Calculated properties

Formula  Space group  Functional  Formation energy [eV per atom]
HgCdSeTe  R3m  MACE-MPA-0 (machine-learned potential)  -0.21
ZrOS  P213  PBEsol  -2.62
In4AlSbAs4  Cm, no. 8  PBEsol  -0.20
Ni4AgAuSn2  R3m  PBEsol  0.03